First-principles data

With AM05, we obtain for Sc2ZrPdCu2Al3 (Amm2) an electronic DOS in a window of about ±0.2 eV centered on the Fermi energy of 0.646 states/eV per atom. Calculations on trigonal Al₂BP₃ (P3m1, No. 156) (uniaxial strain ∥ [0001]: +2%) with rSCAN yield a strain-induced change in total energy of 4.782 meV/atom and an axial stress under uniaxial loading (tensile positive) of 4.406 GPa. With WC, we obtain for cubic HfPtCu₄ (F-43m, No. 216) a calculated bandgap energy of 0.00 eV. Calculations on hexagonal BaNi₃Cu₂ (P6/mmm, No. 191) with MACE-MPA-0 (machine-learned potential) yield a frequency of the lowest Γ-point optical mode (negative values denote imaginary frequencies) of 55.13 1/cm. Calculations on WCu2Ni (Pmmm) with SOGGA yield an incompressibility of 227 GPa. Calculations on hexagonal Zn₂C (P6₃/mmc, No. 194) with HSE yield a volume per atom of 14.9 Å³/atom. With GGA-PBEsol, we obtain for hexagonal SrRh₃Ga₂ (P6/mmm, No. 191) a density of 8.559 g/cm³, an average nearest-neighbor distance of 2.623 Å, a unit cell dimension a of 5.620 Å, a lattice parameter c of 3.800 Å and a mean distance d_avg of the 8 nearest atoms from the Rh site of 2.654 Å. Calculations on rhombohedral CaPtAuIn (R3m, No. 160) (lattice fixed to that of SrPtAuIn) with LDA (VWN) yield an electronic DOS in a window of about ±0.2 eV centered on the Fermi energy of 0.473 states/eV per atom and an average Fermi velocity of 7.179 10⁵ m/s.